Simulation summary

r2SCAN+rVV10 gives the reaction N-H* + HfCl4 → N-HfCl3* + HCl at a full inhibitor layer of 2,2,6,6-tetramethyl-3,5-heptanedione (enol) (bound by Hthd + NH2* → C11H19O2* + NH3; 1.7 per nm²), less one molecule per cell, on amorphous Si3N4 with 4.3 NH2 and 4.3 NH per nm² (1.16 nm² cell) (remark: one patch of a glass that a learned potential made; the reference layer relaxed to a lower form; the slab has a lower form) a reacting Hf-N distance at the transition state of 2.06 Å, a smaller reactive N-H separation at the transition state of 2.21 Å, a longer reacting N-H distance at the transition state of 3.92 Å, a reacting Hf-Cl distance at the transition state of 3.88 Å and a reacting H-Cl distance at the transition state of 1.30 Å. r2SCAN+rVV10 gives the reaction HfCp(NMe2)3 → Hf(C5H5)(NMe2)2* + NMe2* (HfCp(NMe2)3 = (cyclopentadienyl)tris(dimethylamido)hafnium) at a full inhibitor layer of butanethiol (bound by BuSH → C4H9* + S* + ½ H2; 2.7 per nm²) on clean (110) surface of tungsten (surface cell area 1.48 nm²) (remark: an unconfirmed saddle; the inhibitors move aside, over an unknown barrier) a reacting Hf-N distance at the transition state of 3.14 Å and a reacting N-W distance at the transition state of 2.13 Å. r2SCAN+rVV10 gives the reaction [C5H14NSi]* + HfCl4 → Cl* + [C5H14NSi]HfCl3* at a full inhibitor layer of (dimethylamino)trimethylsilane (bound by SiMe3(NMe2) → SiC5H14N* + ½ H2; 2.0 per nm²) on clean (0001) surface of cobalt (surface cell area 1.47 nm²) a reacting Hf-N distance at the transition state of 2.28 Å, a reacting Hf-Cl distance at the transition state of 3.14 Å and a reacting Cl-Co distance at the transition state of 2.36 Å. r2SCAN+rVV10 predicts that the reaction HfCp(NMe2)3 → Hf(C5H5)(NMe2)2* + NMe2* (HfCp(NMe2)3 = (cyclopentadienyl)tris(dimethylamido)hafnium) at a full inhibitor layer of pyrrole (bound by pyrrole → C4H4N* + ½ H2; 4.0 per nm²) on bare Cu(111) (1.48 nm² cell) (remark: an unconfirmed saddle; the inhibitors move aside, over an unknown barrier) has a reacting Hf-N distance at the transition state of 2.64 Å, a reacting Hf-Cu distance at the transition state of 4.85 Å and a reacting N-Cu distance at the transition state of 2.57 Å. r2SCAN+rVV10 predicts that the reaction [C6H4N3]* + HfCl4 → Cl* + [C6H4N3]HfCl3 at a full inhibitor layer of benzotriazole (bound by benzotriazole + OH* → C6H4N3* + H2O; 2.1 per nm²), less one molecule per cell, on amorphous SiO2 with 4.1×10¹⁴ OH/cm² (surface cell area 1.45 nm²) (remark: an unconfirmed saddle; one patch of a glass that a learned potential made; the reference layer relaxed to a lower form; the slab has a lower form) has a reacting Hf-N distance at the transition state of 2.16 Å, a reacting Cl-Si distance at the transition state of 2.12 Å, a reacting Hf-Cl distance at the transition state of 4.32 Å and a reacting N-Si distance at the transition state of 3.42 Å. r2SCAN+rVV10 predicts that the reaction HfCp(NMe2)3 → Hf(C5H5)(NMe2)2* + NMe2* (HfCp(NMe2)3 = (cyclopentadienyl)tris(dimethylamido)hafnium) at a full inhibitor layer of acetylacetone (enol) (bound by Hacac → C5H7O2* + ½ H2; 2.5 per nm²) on clean (0001) surface of ruthenium (surface cell area 1.57 nm²) (remark: an unconfirmed saddle; the inhibitors move aside, over an unknown barrier) has a reacting Hf-N distance at the transition state of 3.06 Å and a reacting N-Ru distance at the transition state of 2.18 Å.